Calculated properties

crystal  symmetry  theory  calculated lowest direct band-gap energy E_dir [eV]  G_Hill [GPa]  Young's modulus (Voigt–Reuss–Hill average) [GPa]  isotropic Poisson ratio (VRH)  longitudinal acoustic velocity (polycrystalline average) [km s⁻¹]  polycrystalline transverse sound velocity [km s⁻¹]
KGaSiSeS3  P1, triclinic  HSEsol  4.361  9.79  26.17  0.337  3.768  1.870